crystal	space group	system	functional	remark	result
m-HfO2	-	F–In complex (F(O)–In(Hf)), charge +1, spin 1/2, on the O site with 3 Hf at a mean 2.08 Å, about C1 symmetry, nucleus: F with 2 Hf at 2.13 to 2.15 Å and 1 In at 2.38 Å, part of the defect, 2.8 Å from the atom with the most spin	HSE06 hybrid DFT	in a test radical the isotropic part was over 25% off the all-electron value	principal value of A(¹⁹F) with the smallest magnitude 5.79 MHz; intermediate-magnitude principal value of the ¹⁹F hyperfine tensor -6.14 MHz; largest-magnitude ¹⁹F HFC tensor principal component -6.73 MHz; core-electron contribution A_1c to the ¹⁹F Fermi contact term -0.77 MHz
amorphous In-Ga-Zn oxide (In:Ga:Zn = 1:3:2)	-	Ga atom (bonded to 4 O; 3.03 Å from the defect) at an O vacancy holding one H (charge +1; as H on metal; the missing O was bonded to 2 In, 1 Ga and 1 Zn; nearest metals In at 2.0 Å, Zn at 2.1 Å, In at 2.4 Å, Ga at 3.0 Å and Ga at 3.3 Å)	r2SCAN meta-GGA	not checked against measurements; a learned potential made the glass; without the cell's charged background, about 0.2 eV higher per unit of positive charge; with the core hole its sign may differ	initial-state Ga 1s core-level binding energy shift relative to the Ga average in the defect-free film 0.84 eV; Ga 1s binding energy shift without final-state effects, relative to the same atom in the absence of the defect 0.65 eV
the second transition state in the aqueous oxidation of the Si-Si bond of SiF3-Si(SiH3)2GeH3 (a cluster model of SiGe) by HO2⁻	-	3 further explicit waters, etchant at 1 mol/L, multistep oxidation; at this point: Si-O forms, Si-Si breaks, O-O breaks and H transfer	B3LYP-D4/C-PCM	-	length of the Si–Si bond to the leaving group 2.488 Å; imaginary frequency magnitude 430 cm^-1
pristine iron (100) surface	-	recoil ejection of Fe from the surface, primary knock-on atom: outermost Fe with 9 Fe–Fe bonds to the surface, 5.865 eV along the outward normal, 0.65 nm² simulation cell, 0 K, one trajectory	r²SCAN molecular dynamics	-	instantaneous E_k of Fe in the surface-normal direction at 137.11 fs 0.56 eV; instantaneous E_k of Fe in the surface-normal direction at 170.74 fs 0.44 eV
2-atom Re cluster on the Mo(110) surface	-	lowest-energy geometry found, no chemical reaction with the support	GGA-PBEsol	the same calculation in r2SCAN+rVV10 missed its lab check	energy per atom to break the cluster up completely into isolated adatoms on the surface 0.08 eV; single-atom removal energy, referenced to an isolated adatom on the surface 0.17 eV; energy per metal atom referenced to the bulk phase of the metal 1.41 eV; E_b/n relative to isolated gas-phase atoms (positive = bound) 7.38 eV
amorphous SiO2 with 4.1 OH per nm²	-	reaction O-H* + O-Nb(OEt)4* → (O)2Nb(OEt)3* + EtOH (later ligand exchange; following O-H* + Nb(OEt)5 → O-Nb(OEt)4* + EtOH; the grafted Nb is bonded to one O and one OH of the surface), 1.45 nm² cell	r²SCAN+rVV10	one patch of a glass that a learned potential made	ΔZPE‡ -0.10 eV; ZPE correction to the reaction energy, to the separated products -0.04 eV
gaseous GaF(NH2)	-	name: amidofluorogallium	binary-encounter-Bethe (BEB) theory on Hartree-Fock orbitals with an ωB97M-V threshold	this method missed its lab check	maximum total electron-impact ionization cross section 6.18 Å²
TaB2	P6/mmm	Li migration by the vacancy mechanism, on Ta's site, paired with a vacancy of Ta	optB86b-vdW on r²SCAN geometries	the same calculation in r2SCAN missed its lab check	activation energy of diffusion at a fixed vacancy concentration 6.01 eV
wurtzite AlN with zirconium substituted on 6.25% of cation sites and a compensating cation-vacancy concentration of 2.08% of cation sites	-	ε = -1% (biaxial), (0001) film, Al44Zr3N48 SQS supercell, collective wurtzite-to-wurtzite inversion via the layered-hexagonal geometry	GGA-PBEsol	not checked against measurements	energy barrier for polarization reversal 360.8 meV per formula unit; ΔE between final and initial polarization states, E_final − E_initial, with dopants kept on their original sites 0.2 meV per formula unit; ferroelectric polarization P_s along c, half of the total reversal 2P_s 129.8 μC cm⁻²
H/Si(111) at 1 ML on top Si sites, with an excess of 10.4 H per nm²	-	recoil ejection of H from the surface, outermost H atom with 1 H-Si bond to the surface, recoil along the outward surface normal, 1.15 nm² cell, 0 K	PBEsol on r²SCAN geometries	the same calculation in r2SCAN missed its lab check on differences between elements' cohesive energies	ΔE for removal of neutral H to infinity (all atoms frozen) 3.68 eV
fivefold-coordinated site on ScF3(100)	-	ligand transfer F* + Hacac → acac* + HF, which hands acac to a top Sc atom (originally bonded to 5 F), surface area of 1.62 nm² per cell	ωB97M-V//r²SCAN+rVV10	not checked against measurements	lowest bound-state energy found, referenced to the separated reactants -2.33 eV; E(separated products) − E(most strongly bound state found) 1.35 eV
amorphous mixed oxide of indium, gallium and zinc in the atomic proportions 3:1:1	-	O atom (of a hydroxyl; neighbours Zn at 2.00 Å (which has 4 O), In at 2.24 Å (5 O), In at 2.52 Å (5 O); H at 0.992 Å; 0.99 Å from the defect) at an O vacancy holding two H (charge +2; as one H on metal and a hydroxyl; the missing O was bonded to 3 In and 1 Zn; nearest metals In at 2.1 Å, In at 2.2 Å, Zn at 2.7 Å, In at 2.7 Å and Zn at 2.9 Å)	LAK on r²SCAN geometries	such values missed their lab check; a learned potential made the glass	¹⁷O quadrupolar coupling constant C_Q -3.91 MHz; η_Q 0.42